Simulation summary

Q: What does DFT (PBEsol) give for C₂SiSn in R3m, No. 160?
A: The hole effective mass (harmonic mean over directions) is 0.402 m_0, the GH is 117.1 GPa, the E_VRH is 285.5 GPa, the elastic stiffness constant C11 is 342.2 GPa and the elastic stiffness constant C12 is 88.41 GPa.

Task: estimate the r²SCAN+D3(BJ) result for AlB₂GaN₄ in Cm, No. 8 (-2% biaxial strain in the (100) plane).
Answer: hole effective mass (harmonic mean over directions) 0.736 m_0, E_strained − E_unstrained 13.45 meV atom⁻¹ and direction-averaged in-plane stress σip (positive for tension) -13.29 GPa

Task: estimate the DFT (PBEsol) result for cubic perovskite lead hafnate (remark: doubtful).
Answer: hole effective mass (harmonic mean over directions) 0.458 m_0

Task: estimate the SCAN result for SrPbTi2O6 in P4/mmm (remark: doubtful).
Answer: hole effective mass (harmonic mean over directions) 1.406 m_0

Task: estimate the DFT (LDA) result for calcium cyanamide (CaCN₂) in R-3m, No. 166 (+4.5% shear strain between [0001] and [1-100]).
Answer: hole effective mass (harmonic mean over directions) 0.759 m_0, E_strained − E_unstrained 0.001 meV atom⁻¹ and σ_shear 0.025 GPa

Q: What does DFT (LDA) give for Li₂NbO₆V in R-3, No. 148?
A: The hole effective mass (harmonic mean over directions) is 1.862 m_0.

Task: estimate the r²SCAN+rVV10 result for ZrSiO4 in P21212.
Answer: hole effective mass (harmonic mean over directions) 1.504 m_0

Task: estimate the rVV10 result for Br₆Ge₂Mg in P-3m1, No. 164.
Answer: hole effective mass (harmonic mean over directions) 1.763 m_0, GH 9.91 GPa, E_VRH 25.73 GPa, elastic stiffness constant C11 46.53 GPa and elastic stiffness constant C12 16.42 GPa

Q: What does revPBE+D3(BJ) give for Cd₃MgS₂Se₂ in Amm2, No. 38 (-2.4% biaxial strain in the (010) plane)?
A: The hole effective mass (harmonic mean over directions) is 0.337 m_0.

Q: What does DFT (PBEsol) give for BGaInN₃ in P3m1, No. 156?
A: The hole effective mass (harmonic mean over directions) is 0.387 m_0.

Q: What does DFT (PBEsol) give for β-tridymite silicon dioxide in P6₃/mmc, No. 194 (+2.4% uniaxial strain along [11-20], other dimensions held) (remark: doubtful)?
A: The hole effective mass (harmonic mean over directions) is 1.473 m_0.

Task: estimate the r²SCAN+rVV10 result for Ba2ZrPbO6 in Fm-3m (-2% biaxial strain in the (001) plane) (remark: doubtful).
Answer: hole effective mass (harmonic mean over directions) 1.250 m_0